First-principles data

r²SCAN run on (Ca, Hf)-codoped w-GaN with Ca on 25% and Hf on 25% of cation sites, stress-free, one quasi-random Ga24Ca12Hf12N48 cell (remark: not checked against measurements) finished: ε_⊥(0) relative to c at fixed strain = 11.15, static dielectric constant along c at fixed strain = 13.68
HSE06 run on monoclinic (P21/c) ZrO2 with Sc on 3.12% of the cation sites and V on 3.12% of the cation sites, stress-free, one quasi-random Zr30ScVO64 cell (remark: not checked against measurements) finished: ⟨ε_∞⟩ = 4.56
r²SCAN-D4//PBE0-D3(BJ) run on the gas-phase reaction TiCl3(OEt) → TiCl3(OH) + C2H4 (remark: not checked against measurements) finished: enthalpy change of the reaction at 298 K = 88.2 kJ mol⁻¹
LAK on r²SCAN geometries run on amorphous form of In2O3, O atom (bonded to 4 In; 3.86 Å from the defect) at an O vacancy holding one H (charge -1; as H on metal; the missing O was bonded to 3 In; nearest metals In at 2.1 Å, In at 2.4 Å, In at 2.5 Å, In at 3.2 Å and In at 3.6 Å) (remark: such values missed their lab check; a learned potential made the glass; it may ionize in a larger cell; metals trap two of the electrons, and in HSE06 such forms are almost never as stable as charge +1; includes a lasting rearrangement of the glass) finished: ¹⁷O quadrupole coupling constant (C_Q) = 2.41 MHz
r²SCAN+rVV10 run on dried amorphous SiO2, with strained, exposed Si and 1.4 free OH per nm², reaction O-H* + SiMe3(NMe2) → O-SiMe3* + HNMe2 (first ligand exchange), 1.45 nm² cell (remark: one patch of a glass that a learned potential made) finished: ΔZPE of the transition state relative to the separated reactants = 0.04 eV, ΔE_ZPE of the overall reaction, from separated reactants to separated products = 0.05 eV
ωB97X-D3(BJ) run on gaseous WCl5(NCMe), name: (acetonitrile)pentachlorotungsten finished: widest Cl–W–N angle = 180 degrees
r²SCAN run on amorphous In-Ga-Zn oxide (In:Ga:Zn = 2:1:1), O atom (bonded to 1 In, 1 Ga and 1 Zn; 2.53 Å from the defect) at interstitial H (charge -1; as a hydroxyl; nearest metals Ga at 2.5 Å, Ga at 2.6 Å, In at 2.8 Å, Ga at 3.1 Å and Ga at 3.1 Å) (remark: such values missed their lab check; a learned potential made the glass; it may ionize in a larger cell; metals trap two of the electrons, and in HSE06 such forms are almost never as stable as charge +1; includes a lasting rearrangement of the glass) finished: ¹⁷O quadrupole coupling constant (C_Q) = 4.79 MHz, electric field gradient asymmetry parameter = 0.82
HSE06 run on monoclinic (P21/c) Hf0.5Zr0.5O2 with uncompensated vacancies on 1.56% of the O sites, stress-free, one quasi-random Hf16Zr16O63 cell (remark: not checked against measurements) finished: mean static k value at fixed strain = 18.0, ⟨ε_∞⟩ = 4.54, smallest principal value of ε_r^S (static) = 15.1, intermediate principal value of the clamped static dielectric tensor = 18.5, highest principal static k value at fixed strain = 20.4
rev-vdW-DF2//r²SCAN+rVV10 run on pristine Ru(0001), reaction [C3H8N]* + HfCp(NMe2)3 → NMe2* + [C3H8N]Hf(C5H5)(NMe2)2* (HfCp(NMe2)3 = (cyclopentadienyl)tris(dimethylamido)hafnium) at a full inhibitor layer of trimethylamine (bound by NMe3 → C3H8N* + ½ H2; 3.2 per nm²), 1.57 nm² cell (remark: not checked against measurements) finished: reaction energy from the separated reactants to the adsorbed products = 0.87 eV
DD-PBE0 run on hydrogen interstitial in low-density a-InGaZnO4 with a density of 5.53 g cm⁻³, 168-atom sample no. 1 (remark: a learned potential made the glass; not checked against measurements) finished: (+1/-1) transition level below the conduction band minimum (most stable site for each charge state, hydride only for charge -1) = -0.33 eV, CTL (+1/-1) depth from the CBM, most stable site at each charge = 0.09 eV
r²SCAN+rVV10 run on Si(100)-(2×1), with one OH and one H on each dimer, and every OH on the same side of the row, band of the bend of OH bonded to Si (one mode per cell) at the reacting site after the step O-H* + HfCl4 → O-HfCl3* + HCl, 1.2 nm² cell (remark: the product may have lower forms) finished: harmonic frequency = 855 cm-1, harmonic wavenumber with deuterium substituted for hydrogen = 624 cm-1
LC-ωPBE-D3(BJ)/SMD//B3LYP-D4 run on aqueous oxidation of the Si-Si bond of SiH3-SiH3 (a cluster model of silicon) by H2O2 with H3O⁺, 3 further explicit waters, etchant at 1 mol/L, its parts already together, one-step oxidation (remark: this method missed its lab check) finished: ΔG of the reactant complex vs. separated reactants (25 °C) = 22.3 kJ mol⁻¹, Gibbs energy of the transition state relative to the separated reactants (2 Si-O bonds form, Si-Si breaks, O-O breaks and 3 H transfers, 25 °C) = 154.4 kJ/mol, G(product complex) − G(separated reactants) at 25 °C = -480.6 kJ mol⁻¹
LAK + Boltzmann transport with a constant mean free path run on LiGe (No. 88), r2SCAN structure (remark: not checked against measurements; its Fermi surface is small, so slight doping could change this greatly) finished: Δρ_⊥/ρ_0 (orbital, averaged over three axes, Bλ = 100 T·nm) = 4.6 %, Δρ_⊥/ρ_0 (orbital, averaged over three axes, Bλ = 1000 T·nm) = 240 %, orbital Δρ_∥/ρ_0 averaged over three axes at Bℓ = 100 T·nm = 1.3 %, orbital Δρ_∥/ρ_0 averaged over three axes at Bℓ = 1000 T·nm = 15 %
LDA run on polar orthorhombic (Pca21) ZrO2 with Bi on 12.5% of the cation sites and compensating vacancies on 3.12% of the O sites, stress-free, one quasi-random Zr28Bi4O62 cell, single domain, axis 1 the long one and 3 along the polarization as counted from fluorite (remark: not checked against measurements) finished: piezoelectric stress constant e33 = -1.76 C m⁻², piezoelectric stress constant e31 = -1.16 C m⁻², piezoelectric stress constant e32 = -1.78 C m⁻², piezoelectric stress constant e15 = -0.25 C m⁻², piezoelectric stress constant e24 = 0.77 C m⁻²
PBE0-D3(BJ)/SMD//B3LYP-D4 with 12 explicit outer waters run on reaction [WOF3(OH)(H2O)] + HF ⇌ [WOF4(H2O)] + H2O in aqueous solution (remark: not checked against measurements, and ωB97M-V/SMD's mean absolute error on binding constants is 1.8 log units) finished: log_10 K (25 °C) = -6.6
harmonic transition-state theory on rev-vdW-DF2 run on bond cleavage in Ta(NH2)Br3* yielding Ta(NH2)Br2* + Br* on ε-TaN(10-11) terminated by N atoms (remark: this method missed its lab check on barriers; no saddle, as the path falls straight to the products) finished: log10(k_1/s⁻¹), forward step, T = 200 °C = 13.0, log10(k_1/s⁻¹), forward step, T = 300 °C = 13.0, log10(k_1/s⁻¹), forward step, T = 400 °C = 12.9, base-10 logarithm of the per-site reverse rate constant in s⁻¹ at 300 °C and unit coverages = 7.2
ωB97M-V//PBE0-D3(BJ) run on gas-phase reaction [BaCl2]2 → 2 BaCl2 (remark: not checked against measurements) finished: reaction enthalpy for dissociation at 298 K = 233.2 kJ mol⁻¹, reaction Gibbs free energy at 298 K and 1 bar = 181 kJ mol⁻¹, reaction Gibbs free energy at 500 K and 1 bar = 143 kJ mol⁻¹, reaction Gibbs free energy at 700 K and 1 bar = 106 kJ mol⁻¹
r²SCAN run on amorphous In-Ga-Zn oxide (In:Ga:Zn = 3:1:1), In atom (bonded to 5 O; to 6 O without the defect; 2.66 Å from the defect) (the higher in coupling of 2 such) at an O vacancy (charge +2; the missing O was bonded to 4 In; nearest metals In at 2.4 Å, Ga at 2.4 Å, In at 2.6 Å, In at 2.7 Å and In at 2.7 Å) (remark: such values missed their lab check, which had only other elements; a learned potential made the glass; the structure isn't a minimum in HSE06; the sign means little, as η is near 1) finished: C_Q(¹¹⁵In) = 306 MHz, electric field gradient asymmetry parameter = 0.95
B2GP-PLYP-D3(BJ)//ωB97X-D3(BJ) run on bond breaking in a free ScBr molecule to give neutral Sc and Br atoms (remark: not checked against measurements; includes a large, rough spin-orbit shift; a ground state's spin is unsure) finished: bond cleavage energy at 0 K = 3.82 eV
r²SCAN+rVV10 run on Si27C18O45H54 model of porous organosilicate glass (SiCOH) with two methyls for every three silicon atoms, one Ne atom, at one cell's bottleneck, centred 2.89 Å from the nearest atom of the undisturbed glass, closest contact Ne to H 2.91 Å (remark: the glass is a bond-switching model; a lower path may be missing; the top is approximate, as no saddle converged) finished: length of the diffusive jump over the energy barrier = 2.2 angstrom, Δr_max of the glass atoms (initial to final state of the jump) = 0.1 angstrom, E_TS − E(shallower site) for that single hop at coarser settings = 0.00 eV, migration energy E_m for that individual jump from its deeper side, computed with coarser settings = 0.01 eV
r²SCAN ΔSCF on r²SCAN+rVV10 geometries run on hydroxylated monoclinic HfO2(-111) surface (2.3 terminal OH/nm², 2.3 bridging OH/nm²), Si atom (bonded to 2 N and 2 C) of intact adsorbed SiMe2(NMe2)2, coverage 0.76 per nm² (remark: not checked against measurements) finished: change in Si 2p3/2 binding energy from that of Si bonded to 2 N and 2 C in bis(dimethylamino)dimethylsilane (BDMADMS) vapour = 0.32 eV, initial-state part of the Si 2p3/2 shift (relative to Si bonded to 2 N and 2 C in gaseous SiMe2(NMe2)2) = 1.30 eV, final-state (screening) part of the Si 2p3/2 shift (relative to Si bonded to 2 N and 2 C in gaseous SiMe2(NMe2)2) = -0.98 eV
ωB97X-D3(BJ) run on an intermediate of the gas-phase ligand exchange RhCl3 + Al(CH3)3 → Rh(CH3)Cl2 + Al(CH3)2Cl, singlet, with both the old and the new bonds, off the path (remark: a ground state's spin is unsure) finished: S_rel (298 K, 1 bar, separated reactants as zero) = -197.8 J/(mol K)
ωB97M-V/C-PCM//B3LYP-D4 run on cleavage of the Si–F bond in the Si(SiH3)3–F cluster model of halogen-etched silicon by OH⁻ in aqueous solution, 3 further explicit waters, etchant at 1 mol/L, associative path (remark: this method missed its lab check; rough, as its top isn't a saddle) finished: Gibbs energy of activation at 25 °C taken as the largest increase from the reactants or any preceding minimum = 19.2 kJ mol⁻¹, base-10 logarithm of the per-bond Eyring rate in s⁻¹ at 25 °C and an etchant concentration of 1 mol L⁻¹ = 9.4
harmonic transition-state theory on optB88-vdW//rev-vdW-DF2 run on formation of cyclo[CH2CH2CH2CH2CH2CH2CHCH]* and H* from cyclo[CH2CH2CH2CH2CH2CH2CH2CH]* on the Si termination of PtSi(011) (lattice constants b < a < c) (remark: the same calculation in rev-vdW-DF2 missed its lab check on barriers) finished: log10(k_1/s⁻¹), forward step, T = 200 °C = 1.8, log10(k_1/s⁻¹), forward step, T = 300 °C = 3.7, log10(k_1/s⁻¹), forward step, T = 400 °C = 5.1, base-10 logarithm of the per-site reverse rate constant in s⁻¹ at 300 °C and unit coverages = 1.9